DFT results

ωB97M-V//ωB97X-D3(BJ) gives the gas-phase oxidative addition TaHCp2 + H2O → TaH2Cp2(OH) an Eckart κ(T) at T = 100 °C for the highest TS of the reaction on the singlet surface of 3, an Eckart κ(T) at T = 200 °C for the highest TS of the reaction on the singlet surface of 2, an Eckart κ(T) at T = 300 °C for the highest TS of the reaction on the singlet surface of 1.6 and an Eckart κ(T) at T = 400 °C for the highest TS of the reaction on the singlet surface of 1.4.
ωB97M-V//ωB97X-D3(BJ) gives the gas-phase protolysis NbCl4I + HI → NbCl3I2 + HCl an Eckart tunneling correction factor for the highest transition state at 100 °C of 1.3, an Eckart tunneling correction factor for the highest transition state at 200 °C of 1.2, an Eckart tunneling correction factor for the highest transition state at 300 °C of 1.1 and an Eckart tunneling correction factor for the highest transition state at 400 °C of 1.1.